monoclinic HfZr2TiSi4 in Pm, neutral V_Hf center, 32-atom cell, from the pure elements by r²SCAN => defect formation energy 3.71 eV
rhombohedral Nb2CO in R-3m, neutral N_i center, 28-atom cell, from the pure elements by MACE-MPA-0 (machine-learned potential) => defect formation energy -0.07 eV
orthorhombic NaCuO2 in Cmcm, neutral V_O center, 32-atom cell, from the pure elements by PBEsol => defect formation energy 1.96 eV
Zn3CdCl8 in R-3m, neutral Cd-on-Zn antisite, 24-atom cell, from the pure elements by LDA => defect formation energy 0.29 eV
monoclinic InS in C2/m, neutral S_In center, under +1% of biaxial strain in the (001) plane, 36-atom cell, In-rich by PET-OMat-S (machine-learned potential) (remark: doubtful: it includes the strain energy of another functional's geometry) => defect formation energy 3.20 eV
trigonal InGaAlN3 in P3m1, neutral V_In center (site 2 of 2), 36-atom cell, from the pure elements by PW91 (remark: doubtful: it includes the strain energy of another functional's geometry) => defect formation energy 5.18 eV
bridgmanite (MgSiO3), neutral V_O center (3-fold site), 40-atom cell, from the pure elements by MACE-MPA-0 (machine-learned potential) => defect formation energy 6.63 eV
O3-NaRhO2 in R-3m, neutral O vacancy, under -3% of biaxial strain in the (0001) plane, 28-atom cell, from the pure elements by SevenNet-l3i5 (machine-learned potential) => defect formation energy 3.09 eV
hexagonal MnB2 in P6/mmm, neutral B_i center, 24-atom cell, B-rich by PBEsol => defect formation energy 4.01 eV
monoclinic Pd2Al3 in C2/m, neutral Al_Pd center, under -1.5% of biaxial strain in the (11-20) plane, 30-atom cell, Al-rich by PBEsol (remark: doubtful) => defect formation energy 0.09 eV
orthorhombic WMo2ReS8 in Pmm2, neutral V_S center (next to 1 Mo and 2 Re), 24-atom cell, from the pure elements by PET-MAD-S 1.6 (machine-learned potential) (remark: doubtful: it includes the strain energy of another functional's geometry) => defect formation energy 1.85 eV
rhombohedral Zr6CN3 in R3, neutral V_N center (site 1 of 3), 30-atom cell, from the pure elements by PET-OMat-S (machine-learned potential) => defect formation energy 3.61 eV
monoclinic Ga2Al2N3P in Cm, neutral V_N center (site 3 of 3), 32-atom cell, from the pure elements by LDA (remark: doubtful: it includes the strain energy of another functional's geometry) => defect formation energy 3.92 eV
monoclinic Ge3Si3N8 in Pm, neutral V_Si center (site 3 of 3), 28-atom cell, from the pure elements by SevenNet-0+D3(BJ) (machine-learned potential) => defect formation energy 11.16 eV
rhombohedral Li2CdSnGe2 in R3m, neutral Ge_Sn center, 24-atom cell, from the pure elements by SevenNet-l3i5 (machine-learned potential) => defect formation energy 0.24 eV
Pd, neutral N_i center, 27-atom cell, from the pure elements by MACE-MPA-0 (machine-learned potential) => defect formation energy 1.40 eV